First-principles data

| Crystal | Symmetry | Case | Functional | Remark | E_vac − E_VBM [eV] | experiment |
|---|---|---|---|---|---|---|
| orthorhombic ScIn3GaN5 | Imm2, orthorhombic | (100) surface plane, 6.9 Å thick layer | PBEsol | doubtful: the cells may differ in a second way, such as a distortion that only some of them made, so their differences needn't come from the stated change | 5.04 | - |
| SnZnO2 | P-1 | (001) surface, 4.4 Å film | PBEsol | - | 5.37 | - |
| tetragonal In3PAs2 | I-4m2, tetragonal | (100) surface plane, 6.4 Å thick layer | HSE06 | - | 5.37 | - |
| orthorhombic RbAuCdS2 | Pcca, orthorhombic | (001) surface plane, 7.0 Å thick layer | vdW-DF3-opt1 | - | 4.94 | - |
| Bi3SbS2Te4 | Pm | sheet, 2 layers | r2SCAN+rVV10 | doubtful | 4.90 | - |
| Ag3MnF7 | - | thin (010)-oriented layer, ≈11-Å-thick layer with the outermost Ag substituted by Na, indices in the ordered crystal's lattice basis | r²SCAN | - | 5.68 | - |
| orthorhombic WSSe | Pnnm, orthorhombic | atomically thin sheet, 3-layer slab | r2SCAN+D3(BJ) | - | 5.15 | - |
| Na2LiPSe4 | I-4 | (100) surface, 7.1 Å film | r²SCAN | - | 5.99 | - |
| stannite Cu2CdGeSe4 | - | (100) surface plane, 14.3 Å thick layer | PBEsol | - | 5.62 | - |
| rhombohedral AgF2H | R-3m, rhombohedral | (11-20) surface plane, 5.5 Å thick layer | r²SCAN | - | 6.03 | - |
| monoclinic Sr2VN3 | C2/c, monoclinic | (001) surface plane, 6.1 Å thick layer | r²SCAN | - | 3.79 | - |
| trigonal Sc2CF2 | P-3m1, trigonal | atomically thin sheet, 1 monolayer | vdW-DF3-opt1 | - | 5.12 | - |
| tetragonal Cs2TeI4 | I4/mmm, tetragonal | (101) surface plane, 12.9 Å thick layer | HISS | - | 5.87 | - |
| cubic NaRaIrH6 | F-43m, cubic | (110) surface plane, 5.6 Å thick layer | HLE17 | - | 5.57 | - |
| ZnTe | R-3m | sheet, 3 layers | rSCAN | - | 5.36 | ZnTe (cubic): ionisation energy = 5.76 eV (298 K, photoelectric threshold) |
| PtTe2 | C2/m | sheet, 1 layer | GAM | - | 4.59 | - |